Relaxed structures from a DFT study of an O vacancy in a stack of monoclinic HfO2(001) between Ti3AlC(001) electrodes

They can include metastable forms and reference structures, such as a clean host or a free molecule. Learned potentials proposed many of the starting structures, and made any amorphous part.

A periodic cell (Al24C16Hf60O119Ti56, net moment 3.5 μB), relaxed in HSE06:
275
Lattice="11.465 0 0 0.1213 11.555 0 -0.1703 -0.0264 27.0617" pbc="T T T"
Al 5.251 0.053 0.025
Ti 5.612 3.131 0.009
Al 8.395 8.828 0.014
Al 10.992 0.029 0.063
Ti 2.581 6.08 0.057
Al 8.272 3.105 0.223
Al 5.403 5.8 0.231
Al 2.531 8.812 0.192
Ti 1.061 1.585 1.838
Ti 6.862 10.221 1.808
Ti 3.889 1.576 1.856
Ti 1.09 4.427 1.881
Ti 9.709 7.317 1.933
C 2.444 0.124 1.987
C 8.193 0.11 2.025
Ti 6.736 1.519 2.001
Ti 9.651 1.544 2.043
Ti 3.903 4.408 2.041
Ti 6.89 7.378 1.989
C 5.414 8.772 2.007
C 11.151 8.777 2.042
Ti 9.698 10.198 1.978
Ti 4.035 10.256 2.01
C 5.36 3 2.079
C 11.091 2.995 2.055
Ti 9.72 4.485 2.12
C 2.519 5.884 2.105
C 8.262 5.892 2.099
Ti 1.052 7.282 2.053
Ti 3.982 7.314 2.137
Ti 1.12 10.239 2.078
Ti 6.807 4.458 2.23
Ti 8.099 0.021 4.091
Al 5.323 0.105 4.106
Al 11.055 0.132 4.087
Ti 2.524 0.225 4.073
Ti 5.249 2.899 4.146
Al 2.484 2.99 4.122
Al 8.24 2.976 4.147
Ti 11.213 3.057 4.139
Ti 11.057 8.692 4.124
Al 2.558 8.767 4.111
Al 8.277 8.773 4.12
Ti 5.525 8.864 4.101
Ti 2.422 5.766 4.167
Al 5.386 5.9 4.164
Al 11.119 5.883 4.169
Ti 8.332 5.99 4.214
Ti 1.12 10.219 6.037
Ti 9.657 1.529 6.136
Ti 3.975 7.33 6.146
C 2.458 0.109 6.159
C 8.194 0.1 6.17
C 5.374 2.982 6.209
C 11.082 2.996 6.224
Ti 6.82 4.426 6.16
C 5.417 8.775 6.172
C 11.138 8.766 6.223
Ti 9.698 10.184 6.163
Ti 4.05 10.269 6.19
Ti 6.715 1.474 6.256
Ti 1.087 1.6 6.266
Ti 3.898 4.4 6.253
Ti 9.721 4.487 6.282
C 2.525 5.888 6.263
Ti 1.047 7.28 6.275
Ti 6.871 7.36 6.298
Ti 6.866 10.208 6.346
Ti 3.905 1.547 6.372
C 8.243 5.892 6.359
Ti 9.682 7.342 6.434
Ti 1.083 4.43 6.458
Al 8.243 2.901 8.035
Al 2.55 8.882 8.001
Al 11.034 0.03 8.052
Al 5.37 5.834 8.124
Ti 5.361 8.593 8.24
Ti 2.256 -0.007 8.255
Al 5.299 0.075 8.336
Ti 8.279 0.163 8.266
Al 2.593 3.067 8.275
Ti 5.362 3.096 8.295
Al 11.08 5.866 8.258
Ti 11.313 8.959 8.334
Ti 11.094 2.752 8.354
Ti 2.618 6.151 8.409
Al 8.38 8.947 8.381
Ti 8.219 5.493 8.512
O 3.525 3.237 9.924
O 2.46 0.707 9.999
O 10.414 5.844 9.989
O 8.067 0.975 10.125
O 5.757 8.29 10.106
O 0.222 2.356 10.305
O 11.27 8.597 10.262
O 5.276 11.454 10.294
O 2.539 6.718 10.428
O 7.608 4.856 10.521
Hf 6.418 6.448 10.872
Hf 1.809 8.533 10.868
Hf 4.071 1.572 10.961
Hf 10.969 4.106 10.966
Hf 7.736 2.872 11.084
Hf 8.82 10.979 11.088
Hf 0.855 0.635 11.231
Hf 3.214 4.953 11.209
Hf 10.158 7.347 11.362
Hf 5.439 9.767 11.382
O 5.824 2.483 11.569
O 8.14 7.282 11.615
O 10.402 0.098 11.732
O 1.245 4.672 11.718
O 3.494 9.388 11.676
O 9.603 3.101 12.135
O 5.103 5.383 12.081
O 7.363 10.05 12.239
O 2.751 0.771 12.414
O 0.574 7.608 12.406
O 3.549 3.184 12.549
O 1.252 10.172 12.47
O 8.117 0.895 12.649
O 10.421 5.574 12.592
O 5.858 7.851 12.633
O 9.728 8.727 12.93
O 0.487 1.674 13.023
O 7.388 3.864 13.051
O 2.884 6.068 13.118
O 5.113 10.827 13.168
Hf 5.421 3.538 13.448
Hf 9.973 1.236 13.512
Hf 7.736 8.198 13.488
Hf 3.09 10.467 13.515
Hf 0.889 5.831 13.551
Hf 9.084 4.549 13.884
Hf 4.548 6.858 13.919
Hf 0.021 9.181 13.903
Hf 6.902 11.509 13.945
Hf 2.248 2.23 13.96
O 5.824 1.732 14.276
O 1.31 4.01 14.338
O 8.231 6.392 14.274
O 3.588 8.631 14.295
O 10.587 11.009 14.339
O 10.005 2.882 14.841
O 5.461 5.166 14.834
O 0.919 7.475 14.944
O 7.803 9.808 14.879
O 3.11 0.52 14.963
O 8.489 0.803 15.196
O 3.912 3.111 15.172
O 10.84 5.423 15.184
O 6.279 7.743 15.196
O 1.675 10.038 15.165
O 8.079 4.262 15.714
O 10.376 8.83 15.685
O 1.154 1.905 15.762
O 3.571 6.572 15.802
O 5.917 11.213 15.807
Hf 4.794 1.423 16.139
Hf 0.246 3.734 16.132
Hf 7.155 6.061 16.124
Hf 2.589 8.343 16.149
Hf 9.494 10.664 16.127
Hf 8.542 2.444 16.532
Hf 1.644 0.107 16.584
Hf 3.983 4.73 16.553
Hf 10.894 7.051 16.558
Hf 6.326 9.367 16.568
O 6.536 2.17 16.902
O 1.978 4.468 16.916
O 4.318 9.107 16.917
O 8.884 6.719 16.966
O 11.227 11.324 16.955
O 10.424 2.711 17.477
O 5.88 5.036 17.508
O 1.318 7.327 17.544
O 8.225 9.646 17.538
O 3.542 0.399 17.554
O 8.835 0.557 17.78
O 4.269 2.853 17.777
O 11.187 5.178 17.806
O 6.626 7.49 17.804
O 2.063 9.783 17.836
O 1.274 1.112 18.405
O 8.175 3.498 18.352
O 3.629 5.7 18.435
O 10.521 8.111 18.369
O 5.959 10.346 18.422
Hf 10.724 0.832 18.745
Hf 6.172 3.16 18.733
Hf 1.618 5.456 18.769
Hf 8.516 7.779 18.781
Hf 3.96 10.077 18.788
Hf 3.016 1.82 19.19
Hf 9.896 4.181 19.167
Hf 5.362 6.474 19.198
Hf 0.774 8.766 19.215
Hf 7.696 11.091 19.19
O 6.646 1.346 19.537
O 2.018 3.588 19.517
O 4.363 8.24 19.555
O 11.343 10.585 19.614
O 9.073 6.029 19.677
O 10.775 2.497 20.057
O 1.663 7.088 20.149
O 3.9 0.142 20.157
O 6.281 4.779 20.165
O 8.594 9.4 20.198
O 9.26 0.411 20.371
O 4.707 2.736 20.354
O 7.039 7.345 20.406
O 0.154 5.027 20.451
O 2.475 9.641 20.544
O 8.802 3.85 20.954
O 11.141 8.424 21.035
O 6.647 10.809 21.004
O 1.966 1.485 21.076
O 4.369 6.175 21.055
Hf 5.547 1.016 21.345
Hf 1.02 3.309 21.343
Hf 7.938 5.667 21.441
Hf 3.416 7.944 21.44
Hf 10.275 10.291 21.411
Hf 9.235 2.05 21.726
Hf 4.869 4.328 21.804
Hf 0.232 6.645 21.832
Hf 7.132 9.007 21.832
Hf 2.482 11.23 21.923
O 2.821 3.946 22.122
O 7.29 1.644 22.238
O 5.096 8.733 22.233
O 0.522 10.902 22.366
O 9.747 5.954 22.518
O 11.122 2.321 22.554
O 2.105 6.875 22.686
O 4.255 0.039 22.787
O 6.687 4.685 22.836
O 9.58 0.2 22.934
O 5.048 2.459 22.911
O 7.488 7.222 22.955
O 0.579 4.726 23.112
O 2.85 9.346 23.309
O 8.862 3.136 23.584
O 11.323 7.767 23.628
O 4.434 5.331 23.657
O 6.808 10.053 23.674
O 1.951 0.707 23.854
Hf 2.507 4.886 23.93
Hf -0.056 0.805 23.955
Hf 6.981 2.526 24.122
Hf 9.339 7.321 24.099
Hf 4.817 9.793 24.104
Hf 3.773 1.586 24.344
Hf 10.397 4.179 24.256
Hf 6.124 6.216 24.434
Hf 8.658 10.645 24.363
Hf 1.619 8.142 24.506
O 5.319 8.005 24.9
O 7.613 0.793 24.959
O 2.654 3.215 25.019
O 11.168 2.521 25.098
O 8.06 6.108 25.12
O 2.223 6.388 25.198
O 5.349 2.376 25.326
O 10.587 11.225 25.309
O 9.043 8.868 25.38
O 4.314 11.444 25.407
Al 10.845 5.793 26.933
Ti 5.157 8.514 26.932
Ti 2.505 11.464 26.942
Ti 7.899 0.37 26.989
Al 2.395 3.031 26.96
Ti 10.869 3.001 26.981
Ti 7.928 5.702 27.03
Ti 11.058 8.728 27.021
